When an S atom (in F3S; bonded to 3 F, and to Ir of the surface) of reacted SF6 (split into F3S (on Ir) and 3 × F (on Ir)) on bare Ir(111) (coverage 0.98 per nm²) is calculated with r2SCAN+rVV10 (remark: other products may be lower), the sulfur–fluorine bond length is 1.55 angstrom, the interatomic distance of the S-Ir bond (adsorbate to substrate) is 2.05 angstrom and the vertical position with respect to the top non-H surface atom prior to adsorption is 2.3 angstrom.